[DFT-PBEsol] Ga and La co-doped wurtzite AlN (8.33% and 8.33% of cation sites, respectively), σ = 0, single SQS configuration, Al40Ga4La4N48 (remark: the same calculation in HSE06 missed its lab check): computed energy gap (counting any defect levels) = 2.3 eV